Simulation summary

VCl3 [P-31m], two-dimensional structure, 1L / HSE06+D3 / cleavage energy: 0.16 J/m²
HfSn2Se6 [P-31m], sheet, 1 layer / r2SCAN+D3(BJ) / cleavage energy: 0.29 J/m²
CaCdI4 [C2/m], two-dimensional structure, 2 layers thick / PET-OMAD-S+D3(BJ) (machine-learned potential) / cleavage energy: 0.35 J/m²
Zr2TaSe6 [C2/m], two-dimensional structure, 2 layers thick / rVV10 / cleavage energy: 0.40 J/m²
SnSSe [C2/m], sheet, 2 layers / r2SCAN+D3(BJ)-ATM / cleavage energy: 0.24 J/m²
InSnSe3 [P-31m], two-dimensional structure, 1L / rVV10 / cleavage energy: 0.32 J/m²
ZrS2Br2 [C2/m], two-dimensional structure, 2 layers thick / r2SCAN+D3(BJ) / cleavage energy: 0.23 J/m²
Na2H6PtO6 [P-3], sheet, 2 layers / rVV10 / cleavage energy: 0.63 J/m²
GeSeTe [C2/m], two-dimensional structure, 2 layers thick / r2SCAN+D3(BJ)+SOC / cleavage energy: 0.39 J/m²
HfZrSSe3 [Cm], two-dimensional structure, 2 layers thick / PET-OMat-S+D3(BJ) (machine-learned potential) / cleavage energy: 0.44 J/m²
SiP [R-3m], two-dimensional structure, 1L / r2SCAN+D3(BJ) / cleavage energy: 0.32 J/m²
MgSnAt4 [C2/m], sheet, 1 layer / rVV10 / cleavage energy: 0.28 J/m²
AsSBr [P21/m], two-dimensional structure, 1L / rVV10 / cleavage energy: 0.30 J/m²
TaMoS2Se2 [P2/m], two-dimensional structure, 2 layers thick / rVV10 / cleavage energy: 0.49 J/m²
InSbSSe2 [P3m1], two-dimensional structure, 2 layers thick / PET-OMat-S+D3(BJ) (machine-learned potential) / cleavage energy: 0.38 J/m²
WMoSSe3 [Pmc21], sheet, 2 layers / HSE06+D3 / cleavage energy: 0.38 J/m²